Simulation summary

When the NiZn2Al6 (10-10) surface (P-62m) (11.9 Å film) is calculated with MGGAC, the density of states within about 0.2 eV of the Fermi level is 0.303 states/eV per atom.
When a (010)-oriented slab of ScZrZn2 (about 14 Å thick ({110} on the underlying cubic axes)) is calculated with hybrid DFT (HSE06), the density of states within about 0.2 eV of the Fermi level is 0.588 states/eV per atom.
When HfTaVC2 (R3m) is calculated with hybrid DFT (HSE06), the density of states within about 0.2 eV of the Fermi level is 0.359 states/eV per atom.
When WIr2Ga (P4/mmm) is calculated with DFT (PBEsol), the density of states within about 0.2 eV of the Fermi level is 0.365 states/eV per atom, the mean Fermi velocity is 6.764 10⁵ m/s, the shear modulus (Hill average) is 131.7 GPa, the Young's modulus (Hill average) is 342.8 GPa, the elastic constant C11 is 568.8 GPa and the elastic constant C12 is 130.8 GPa.
We ran MS0 on LaRhGeO (P4/nmm) and found that its density of states within about 0.2 eV of the Fermi level is 0.268 states/eV per atom.
When a (100) film of BaCoNiP2 (about 8 Å thick, with Sr for the outermost Ba) is calculated with hybrid DFT (HSE06), the density of states within about 0.2 eV of the Fermi level is 0.313 states/eV per atom.
When the NbNi4Al5 (110) surface (P4/mmm) (8.1 Å film) is calculated with DFT (PBEsol), the density of states within about 0.2 eV of the Fermi level is 0.582 states/eV per atom.
When a (110)-oriented slab of Y3Au2Zn (about 13 Å thick) is calculated with optPBE-vdW, the density of states within about 0.2 eV of the Fermi level is 0.783 states/eV per atom.
We ran DFT (r2SCAN) on the (100) surface of Ca2Au2Al (C2/c) (9.8 Å film) and found that its density of states within about 0.2 eV of the Fermi level is 0.473 states/eV per atom.
We ran hybrid DFT (HSE06) on the CoPt (110) surface (P4/nmm) (7.6 Å film) (remark: doubtful: the cells may be in different spin or electronic states, so their differences needn't come from the stated change) and found that its density of states within about 0.2 eV of the Fermi level is 0.347 states/eV per atom, its spin polarisation near the Fermi level is -13.81 % and its largest spin moment on one atom is 2.345 μB.
When CoPt2 (P-62m) is calculated with DFT (PBEsol), the density of states within about 0.2 eV of the Fermi level is 1.001 states/eV per atom, the spin polarisation near the Fermi level is -60.20 % and the largest spin moment on one atom is 2.053 μB.
When the (100) surface of Mg2LaPd (Cmcm) (10.7 Å film) is calculated with hybrid DFT (HSE06), the density of states within about 0.2 eV of the Fermi level is 0.637 states/eV per atom.
When a (001)-oriented slab of Pt5Ni4 (about 8 Å thick ({210} on the underlying cubic axes), with Au for the outermost Ni) is calculated with DFT (PBEsol), the density of states within about 0.2 eV of the Fermi level is 1.412 states/eV per atom, the spin polarisation near the Fermi level is -26.35 % and the largest spin moment on one atom is 0.654 μB.
When the (110) surface of AuSn (P4/mmm) (4.9 Å film) is calculated with PBEsol+D3(BJ) (remark: doubtful), the density of states within about 0.2 eV of the Fermi level is 0.546 states/eV per atom.
When the Zr4PtGa (101) surface (P4/mcc) (6.3 Å film) is calculated with AM05, the density of states within about 0.2 eV of the Fermi level is 1.296 states/eV per atom.
When the (001) surface of TaPd2 (I4/mmm) (8.4 Å film) is calculated with hybrid DFT (HSE06), the density of states within about 0.2 eV of the Fermi level is 0.736 states/eV per atom.
We ran vdW-DF-C09 on a free-standing 2D crystal of Cr2PdTe6 (P-31m) (1 layer) and found that its density of states within about 0.2 eV of the Fermi level is 0.401 states/eV per atom, its spin polarisation near the Fermi level is 51.29 % and its largest spin moment on one atom is 2.775 μB.
When the Ir6Zn5Ge (010) surface (Cmmm) (19.1 Å film) is calculated with r2SCAN+SOC, the density of states within about 0.2 eV of the Fermi level is 0.466 states/eV per atom.
When the W2MoGe2Si4 (110) surface (I4mm) (6.9 Å film) is calculated with hybrid DFT (HSE06), the density of states within about 0.2 eV of the Fermi level is 0.550 states/eV per atom.
When the MnPt2Ni9 (0001) surface (P-3m1) (18.6 Å film) is calculated with DFT (r2SCAN), the density of states within about 0.2 eV of the Fermi level is 0.750 states/eV per atom and the largest spin moment on one atom is 3.738 μB.
When BaRuP (P4/nmm) is calculated with DFT-LDA, the density of states within about 0.2 eV of the Fermi level is 0.632 states/eV per atom.
We ran v2-sregTM on Nb3C2 (R-3c) and found that its density of states within about 0.2 eV of the Fermi level is 0.530 states/eV per atom.
When a free-standing 2D crystal of V2CS2 (P-3m1) (1 layer) is calculated with HSE06+D3(BJ), the density of states within about 0.2 eV of the Fermi level is 0.248 states/eV per atom.
We ran r2SCAN+rVV10 on the (010) surface of VW2Si6 (Immm) (15.6 Å film) and found that its density of states within about 0.2 eV of the Fermi level is 0.514 states/eV per atom.
We ran hybrid DFT (HSE06) on the (001) surface of Rh2Si (Pnma) (11.1 Å film) and found that its density of states within about 0.2 eV of the Fermi level is 0.430 states/eV per atom.
When the FeCoNi2 (10-10) surface (P-3m1) (8.5 Å film) is calculated with hybrid DFT (HSE06), the density of states within about 0.2 eV of the Fermi level is 0.353 states/eV per atom, the spin polarisation near the Fermi level is -27.11 % and the largest spin moment on one atom is 3.311 μB.
We ran BEEF-vdW on the (100) surface of BaPt2Zn2 (I4/mmm) (10.8 Å film) (remark: doubtful) and found that its density of states within about 0.2 eV of the Fermi level is 0.342 states/eV per atom.
When the ScVB4 (11-20) surface (P6/mmm) (9.1 Å film) is calculated with DFT (r2SCAN), the density of states within about 0.2 eV of the Fermi level is 0.291 states/eV per atom.
We ran hybrid DFT (HSE06) on the SrNiGeN (100) surface (P4/nmm) (3.8 Å film) (remark: doubtful) and found that its density of states within about 0.2 eV of the Fermi level is 0.157 states/eV per atom.
When SrZn3 (R-3m) is calculated with OFR2, the density of states within about 0.2 eV of the Fermi level is 0.477 states/eV per atom and the mean Fermi velocity is 6.775 10⁵ m/s.
When the (11-20) surface of MgZnGa (P-6m2) (13.0 Å film) is calculated with MS-PBEl, the density of states within about 0.2 eV of the Fermi level is 0.388 states/eV per atom.
When a free-standing 2D crystal of TaNi2Te2 (Pnma) (1 layer) is calculated with r2SCAN+D3(BJ), the density of states within about 0.2 eV of the Fermi level is 0.471 states/eV per atom.